According to HSE, the (010) surface plane of pavonite (AgBi3S5) (top layer AgBi3S5, then AgBi3S5, from the bulk band edges) has a conduction band minimum below the vacuum level of 4.10 eV. According to r²SCAN, BiCaO5P(001) (space group P-1) (top layer O, then Bi, from the bulk band edges) has a conduction band minimum below the vacuum level of 1.83 eV. At the r2SCAN+U level, ilmenite-type CoO3Ti(10-14) (top layer O, then 2 O, from the bulk band edges) shows a conduction band minimum below the vacuum level of 3.91 eV. According to HSE, the (100) surface plane of SrNdCuS3 (strontium neodymium copper sulfide) (space group Pnma) (top layer S, then Nd and S, from the bulk band edges) (remark: 4f levels left out) has a conduction band minimum below the vacuum level of 3.63 eV. At the r2SCAN+rVV10 level, the (100) surface plane of Ba2In5P5 (barium indium phosphide) (space group Pnma) (top layer Ba, then Ba and P, from the bulk band edges) shows a conduction band minimum below the vacuum level of 1.62 eV. According to HSE, BiOPSr4(100) (space group I4mm) (top layer BiOPSr4, then BiOPSr4, from the bulk band edges) has a conduction band minimum below the vacuum level of 1.87 eV. According to r²SCAN, half-Heusler PtSbY(110) (top layer PtSbY, then PtSbY, from the bulk band edges) has a conduction band minimum below the vacuum level of 3.26 eV. At the r2SCAN+rVV10 level, ordered Ba0.5Sr0.25Ca0.25Se(20-1) (space group P2/m) (top layer a half-occupied layer of SrCa, then Se, from the bulk band edges) shows a conduction band minimum below the vacuum level of 1.83 eV. According to r²SCAN, the (210) surface of MgO (space group Fm-3m) (ending in half a plane of MgO over MgO, from the bulk band edges) has a conduction band minimum below the vacuum level of -0.08 eV. Experiment gives MgO (Fm-3m) an electron affinity of 0.85 eV. At the HSE level, O6RhSbSr2(10-1) (space group P21/c) (top layer 2 O, then O, from the bulk band edges) shows a conduction band minimum below the vacuum level of 3.89 eV. According to HSE, the (001) surface of CaBiVO5 (space group Pbca) (ending in O over O, from the bulk band edges) has a conduction band minimum below the vacuum level of 3.08 eV. At the r²SCAN level, the (001) surface of InGaN2 (space group I-42d) (ending in half a plane of N over InGa, from the bulk band edges) shows a conduction band minimum below the vacuum level of 5.33 eV. According to HSE, Ni2O8P2Sr(001) (space group P-1) (top layer Sr, then 2 O, from the bulk band edges) has a conduction band minimum below the vacuum level of 0.60 eV. At the HSE level, the (010) surface plane of AlF3 (aluminum fluoride) (space group Cmcm) (top layer a half-occupied layer of Al, then F, from the bulk band edges) shows a conduction band minimum below the vacuum level of 2.60 eV. At the r²SCAN level, the (10-2) surface plane of Sr2RhF7 (strontium rhodium fluoride) (space group P21/c) (top layer F, then 2 F, F and F, from the bulk band edges) shows a conduction band minimum below the vacuum level of 4.12 eV. According to r2SCAN+rVV10, the (110) surface of MgCdTe2 (space group I-42d) (ending in MgCdTe2 over MgCdTe2, from the bulk band edges) has a conduction band minimum below the vacuum level of 3.75 eV.